First-principles data

DFT (r2SCAN) run on Ru2PtNi9 [P4/mmm] finished: electronic density of states near the Fermi level (within about 0.4 eV) = 0.998 states/eV per atom, spin polarization P close to the Fermi level = -53.35 %, largest on-site spin moment = 1.862 Bohr magnetons
RPBE run on titanium iridium oxide (TiIr₃O₈) [Cmmm], uniaxial [001] strain of +2%, laterally clamped finished: electronic density of states near the Fermi level (within about 0.4 eV) = 0.421 states/eV per atom
DFT (LDA) run on tungsten molybdenum rhenium sulfide (W₂MoReS₈) [Pmm2], (010) biaxial strain, ε = +1.5% finished: electronic density of states near the Fermi level (within about 0.4 eV) = 0.242 states/eV per atom
DFT (r2SCAN) run on zirconium aluminum oxide (Zr₁₀Al₆O) [P3̄1m], (112̄0) biaxial strain, ε = -1.2% finished: electronic density of states near the Fermi level (within about 0.4 eV) = 0.782 states/eV per atom
TPSS run on titanium vanadium silicide (TiVSi₂) [Pmm2], (010) biaxial strain, ε = +2.4% finished: electronic density of states near the Fermi level (within about 0.4 eV) = 0.689 states/eV per atom
optB88-vdW run on zirconium tungsten germanide (ZrWGe₄) [P2] finished: electronic density of states near the Fermi level (within about 0.4 eV) = 0.352 states/eV per atom
DFT (r2SCAN) run on ordered Hf₀.₅Zr₀.₅N [P6̄m2] finished: electronic density of states near the Fermi level (within about 0.4 eV) = 0.245 states/eV per atom
r2SCAN+rVV10 run on ordered Ta₀.₅Nb₀.₅As₀.₃₇₅P₀.₆₂₅ [Pm], +0.8% uniaxial strain parallel to [100] finished: electronic density of states near the Fermi level (within about 0.4 eV) = 0.202 states/eV per atom
DFT (LDA) run on TaNb5N6 [P-62m], +1.6% biaxial strain in the (0001) plane finished: electronic density of states near the Fermi level (within about 0.4 eV) = 0.233 states/eV per atom, total energy per atom referenced to zero strain = 11.80 meV/atom, average in-plane stress (σ_xx + σ_yy)/2 (tensile > 0) = 11.25 GPa
LAK run on ordered Hf₁.₅Zr₀.₅Mo₀.₅W₀.₅N₃ [R3], (0001) biaxial strain, ε = +2.4% finished: electronic density of states near the Fermi level (within about 0.4 eV) = 0.442 states/eV per atom
DFT-PBE run on cadmium iron chromium sulfide (CdFeCr₄S₈) [F4̄3m] (remark: not the ground state) finished: electronic density of states near the Fermi level (within about 0.4 eV) = 0.379 states/eV per atom, spin polarization P close to the Fermi level = -28.31 %, largest on-site spin moment = 3.093 Bohr magnetons
LAK run on HfSi₃C₃Sn [P3m1] (remark: doubtful) finished: electronic density of states near the Fermi level (within about 0.4 eV) = 0.232 states/eV per atom